Computed values

When ZrNb5N6 (space group R32) (at p = 1.5 GPa) is calculated with DFT-PBEsol, the density of states within about 0.4 eV of the Fermi level is 0.280 states/eV per atom. When TaNbO5 (space group P2/m) (biaxially strained by -1.5% in the (100) plane) is calculated with PBE0@PBE, the theoretical band gap is 5.33 eV. When InAlP2 (space group P3m1) (uniaxial [1-100] strain of +1%) is calculated with SevenNet-l3i5 (machine-learned potential), the volume is 23.6 Å³/atom. We ran GFN1-xTB (tight binding) on hcp Ru (biaxially strained by +1% in the (0001) plane) (remark: without LO-TO splitting) and found that its highest zone-center phonon frequency is 202 cm-1. We ran LAK on BiSbTe3 (space group Cm) (Cm configuration, 48% heteroatomic pairs) (remark: doubtful: it includes the strain energy of another functional's geometry) and found that its formation energy is -0.05 eV/atom. When InAl2N3 (space group P3m1) (uniaxial [11-20] strain of +3%) is calculated with DFT-PBE, the volume is 12.5 Å³/atom. We ran DFT-PBE on InGaAl2O6 (space group Cm) (-3% uniaxial deformation along [100], cell otherwise fixed) and found that its mean electron effective mass is 0.28 m_e. We ran DFT-PBEsol on tetragonal CsO2 (space group I4/mmm) and found that its density of states within about 0.2 eV of the Fermi level is 2.098 states/eV per atom and its mean Fermi velocity is 0.981 10⁵ m/s. We ran DFT-PBEsol on Ru7Rh2Pt5 (space group P3m1) (+2.4% biaxial strain in the (10-10) plane) and found that its density of states within about 0.4 eV of the Fermi level is 1.209 states/eV per atom, its energy relative to the unstrained cell is 25.34 meV/atom and its mean in-plane stress, positive in tension is 11.67 GPa. When Ti2TaVSi4 (space group Pmmm) is calculated with PET-OMat-S (machine-learned potential), the shear modulus (Hill average) is 59.06 GPa and the Young's modulus (Hill average) is 156.6 GPa. We ran revPBE on Zr2Si4CGe5 (space group P3m1) and found that its density of states within about 0.4 eV of the Fermi level is 0.602 states/eV per atom. When Ti8C5 (space group R-3m) is calculated with SCAN, the formation energy is -0.89 eV/atom. When KRbFBr (space group Pmmm) (at 1 GPa) is calculated with DFT-PBEsol, the theoretical band gap is 4.58 eV. We ran DFT (LDA) on TaTiRu3Co3 (space group P4mm) (biaxially strained by -3% in the (001) plane) and found that its density of states within about 0.2 eV of the Fermi level is 1.176 states/eV per atom. When Cr2SeTe (space group P-3m1) is calculated with PET-OMat-S (machine-learned potential), the volume is 21.4 Å³/atom. When MoRuSi (space group F-43m) is calculated with SevenNet-l3i5 (machine-learned potential) (remark: without LO-TO splitting), the highest zone-center phonon frequency is 319 cm-1.